Calculated properties

Task: estimate the r2SCANh result for Mg<sub>11</sub>GaSe<sub>4</sub>S<sub>8</sub> [P1].
Answer: computed band gap with SOC 1.97 eV, mass density 2.64 g/cc and energy relative to competing phases 77 meV per atom

Task: estimate the r2SCAN, against HSE06's band edges result for Na on the Cd site (NaCd) in ordered Cd<sub>0.8</sub>Zn<sub>0.2</sub>O [R3m].
Answer: donor energy level below the bottom of the conduction band 0.81 eV, ionisation energy of the defect's deepest level with respect to the closer band edge 0.27 eV and E<sub>A</sub> − E<sub>V</sub> of the dopant 0.27 eV